Q: What does RPBE//rev-vdW-DF2 give for SiH_ads on rhodium (211) (remark: the same calculation in rev-vdW-DF2 missed its lab check)?
A: The formation energy with SiH4(g) and H2(g) as reference states is -2.18 eV.

Task: estimate the rev-vdW-DF2 result for N/Ti-terminated TiN(100) with adsorbed Ti(NH)F2 (remark: this method missed its lab check).
Answer: formation energy relative to Ti(s), HF(g), NH3(g) and H2(g) -4.87 eV